Simulation summary

DFT-PBEsol gives a neutral Te vacancy in BaTe (Pm-3m) (32-atom cell, Ba-rich) a defect formation energy of -0.16 eV.
r2SCAN+D3(BJ) predicts that a neutral S-on-Se antisite (site 3 of 3) in ordered GaSe0.375S0.625 (P3m1) (48-atom cell, from the pure elements) has a defect formation energy of -0.38 eV.
DFT-HSE06 gives a neutral Sb-on-Rh antisite (11-fold site) in As3Rh6SbSr (P-6m2) (33-atom cell, from the pure elements) (remark: doubtful: it includes the strain energy of another functional's geometry) a defect formation energy of 2.94 eV.
MACE-MPA-0 (machine-learned potential) gives a neutral Pd vacancy (site 5 of 5) in MnPd14Ga (P4/mmm) (32-atom cell, from the pure elements) a defect formation energy of 1.24 eV.